First-principles data

Task: estimate the r2SCAN result for TiWSi4 in Amm2.
Answer: enthalpy of formation -0.17 eV per atom